DFT results

| formula | method | remark | thermochemical threshold energy at 0 K [eV] |
|---|---|---|---|
| gas-phase ion-pair formation e⁻ + Ti(iPr)(OMe)3 → Ti(iPr)(OMe)2⁺ (rearranged) + OCH3⁻ + e⁻ | PBE0-D3(BJ)//ωB97X-D3(BJ) | not checked against measurements | 8.89 |
| gas-phase reaction e + AsH(CF3) → CF3⁺ + AsH + 2e | B2GP-PLYP-D3(BJ)//ωB97X-D3(BJ) | not checked against measurements | 11.51 |
| gas-phase dissociative electron attachment e⁻ + AlCl(NEt2) → AlCl⁻ + NEt2 | PBE0-D3(BJ)//ωB97X-D3(BJ) | not checked against measurements | 1.61 |
| the gas-phase dissociative electron attachment e⁻ + SOBr → SO⁻ + Br | PBE0-D3(BJ)//ωB97X-D3(BJ) | not checked against measurements | 0.86 |
| gas-phase DEA pathway of As(OH)2 with As(OH)⁻ as the ionic fragment and OH as the neutral fragment | r2SCAN-D4//ωB97X-D3(BJ) | not checked against measurements | 2.72 |
| gas-phase ion-pair formation e⁻ + Ir(CO)(NH3) → Ir(NH3)⁻ (as loosely held pieces) + CO⁺ + e⁻ | ωB97M-V//ωB97X-D3(BJ) | not checked against measurements | 16.77 |
| H⁻ production by DEA to gas-phase WH2Cl2 with WHCl2 as the neutral fragment | B2GP-PLYP-D3(BJ)//ωB97X-D3(BJ) | not checked against measurements | 2.37 |
| gas-phase dissociative ionization e⁻ + MoCl(OEt) → Mo(OEt) + Cl⁺ + 2 e⁻ | PBE0-D3(BJ)//ωB97X-D3(BJ) | not checked against measurements | 17.27 |
| gas-phase DI channel e⁻ + MgF(NH2) → 2e⁻ + Mg(NH2)⁺ + F | ωB97M-V//ωB97X-D3(BJ) | not checked against measurements | 13.11 |
| Cl⁻ production by DEA to gas-phase CoH2Cl with CoH2 as the neutral fragment | CCSD(T)//ωB97X-D3(BJ) | not checked against measurements; some of this molecule's thresholds have a large triples correction; a ground state's spin is unsure; a species has a lower, rearranged form | -0.91 |
| I⁻ production by DEA to gas-phase HfOI2 with HfOI as the neutral fragment | CCSD(T)//ωB97X-D3(BJ) | not checked against measurements | 0.63 |
| gas-phase dissociative electron attachment e⁻ + TiCpH → TiH + Cp⁻ | PBE0-D3(BJ)//ωB97X-D3(BJ) | not checked against measurements | 2.53 |